Simulation summary

a-InGaZnO₄ at a low density of 4.75 g/cm³, O atom (neighbours Ga at 1.83 Å (which has 4 O), Zn at 1.98 Å (4 O), In at 2.18 Å (3 O); 3.72 Å from the defect) at an O vacancy (charge 0; the missing O was bonded to 3 In; nearest metals In at 1.9 Å, In at 2.0 Å, In at 3.0 Å, Zn at 3.3 Å and In at 3.6 Å) | r2SCAN with half a core hole (remark: such values missed their lab check; a learned potential made the glass) | O K-edge XANES onset shift (same atom, with defect minus without) -0.36 eV | shift in the center of gravity of the O K-edge absorption relative to the same atom without the defect -0.14 eV